Calculated properties

Task: estimate the PBEsol result for a (010)-oriented ordered Sn0.5Si0.5O2 surface in P21212 (4.9 Å film).
Answer: valence band maximum below the vacuum level 8.13 eV

Task: estimate the WC result for the (010) surface of IrCS4 in P21/c (5.7 Å film) (remark: doubtful).
Answer: mean density of states in a window of roughly ±0.2 eV centred on EF 0.211 states/eV per atom

Task: estimate the RPBE result for vacancy-ordered double perovskite cesium tin(IV) bromide in Fm-3m (remark: doubtful: it includes the strain energy of another functional's geometry).
Answer: formation enthalpy -1.36 eV atom⁻¹

Task: estimate the PBE+D3 result for a (11-20)-oriented ordered AlP0.2As0.8 surface in R3m (4.0 Å film).
Answer: conduction band minimum below the vacuum level 3.55 eV

Q: What does LDA give for a sheet of ordered AlSe0.5S0.5?
A: The conduction band minimum below the vacuum level is 4.27 eV.

Q: What does PBEsol give for a (110)-oriented L21 Ni2MgSn surface (10.8 Å film)?
A: The electron work function is 4.23 eV.

Task: estimate the r2SCAN result for gold replacing platinum in cubic Laves phase CaPt2 (6.25% Au).
Answer: a 7.678 Å, average nearest-neighbor distance at the 6-coordinate dopant site 2.741 Å and relative change in volume per atom 0.696 %

Q: What does PBEsol give for titanium replacing molybdenum in ordered W0.5Mo0.5N in Pmc21 (1 in 8)?
A: The mean density of states in a window of roughly ±0.4 eV centred on EF is 0.408 states/eV per atom.

Task: estimate the PBEsol result for a (110)-oriented half-Heusler ScPdSb surface (11.1 Å film).
Answer: electron work function 3.94 eV

Q: What does PBEsol give for Ag4Zn2Si2S5O3 in P1?
A: The calculated bandgap energy is 0.93 eV.

Q: What does PBE give for phosphorus replacing nitrogen (next to 2 Nb and 4 Ti) in Ti2Nb2CN3 in I4/mmm (1 in 12)?
A: The mean density of states in a window of roughly ±0.4 eV centred on EF is 0.419 states/eV per atom.

Q: What does PET-OMat-S (machine-learned potential) give for a (111)-oriented L12 Fe3Ga surface (4.2 Å film)?
A: The surface energy per unit area is 1.78 J m-2.

Q: What does PBE give for a (11-20)-oriented ordered Ge0.5SiSn0.5C surface in P3m1 (6.9 Å film) (remark: doubtful: it includes the strain energy of another functional's geometry)?
A: The surface energy per unit area is 0.89 J m-2.

Q: What does LAK give for TaNbAs2P2 in Cm?
A: The mean density of states in a window of roughly ±0.4 eV centred on EF is 0.092 states/eV per atom.

Q: What does PBEsol give for a neutral platinum-on-nickel antisite defect in PtNi2 in Immm (27-atom cell, Pt-rich)?
A: The defect formation energy is 0.10 eV.

Q: What does r²SCAN+D3(BJ)-ATM give for Sn3ZnO4 in Pmm2?
A: The hole effective mass (harmonic mean over directions) is 0.556 m_e.

Task: estimate the PBEsol result for a (11-20)-oriented CaFCl surface in P63/mmc (9.8 Å film).
Answer: valence band maximum below the vacuum level 6.47 eV

Task: estimate the r2SCAN result for a neutral As vacancy in wurtzite AlAs in P63mc (36-atom cell, As-rich).
Answer: defect formation energy 4.51 eV

Q: What does PBE give for the (110) surface of SnSi2 in Imma (3.9 Å film, hydrogen-capped)?
A: The surface energy γ relative to the bulk crystal and gas-phase H2 is 0.187 J m-2.

Q: What does PBEsol give for Cd substituting for Bi (6-fold site) in LaBi2FeO6 in R3 (1 in 6) (remark: doubtful)?
A: The substitution energy E_sub is 0.31 eV.

Q: What does HSE06 give for a (11-20)-oriented B2NP surface in R3m (8.7 Å film)?
A: The valence band maximum below the vacuum level is 5.32 eV.

Q: What does PBE+D2 give for N substituting for O (site 2 of 3) in Al2O3 in R3m (under -2% of biaxial strain in the (0001) plane, 16.7% N)?
A: The total spin moment per cell is 0.997 μB and the maximum spin magnetic moment on a single atom is 0.456 μB.

Task: estimate the rev-vdW-DF2 result for vanadium replacing lead in TiPbS2Se2 in P3m1 (1 in 4) (remark: doubtful).
Answer: unit cell dimension c 11.93 Å

Q: What does LDA give for a sheet of GeSn2S3Se3 in Cm (1 layer)?
A: The calculated bandgap energy is 0.49 eV.